Computed values

compound; space group; functional; result
La6AgIn5; Cmmm; r2SCAN; "⟨V_Bader⟩(La) 26.3 Å3; ⟨V_Bader⟩(Ag) 30.7 Å3; ⟨V_Bader⟩(In) 36.0 Å3"
CoCsC4O4; I-4; r2SCAN; "⟨V_Bader⟩(Cs) 39.5 Å3; ⟨V_Bader⟩(Co) 13.6 Å3; ⟨V_Bader⟩(C) 12.5 Å3; ⟨V_Bader⟩(O) 20.6 Å3"
Ba2CuAgN (barium copper silver nitride); P2_1/m; r2SCAN+rVV10; "⟨V_Bader⟩(Ba) 28.6 Å3; ⟨V_Bader⟩(Cu) 19.6 Å3; ⟨V_Bader⟩(Ag) 34.1 Å3; ⟨V_Bader⟩(N) 17.9 Å3"
TaRu2 intermetallic; Pnma; r2SCAN; "⟨V_Bader⟩(Ta) 12.4 Å3; ⟨V_Bader⟩(Ru) 16.3 Å3"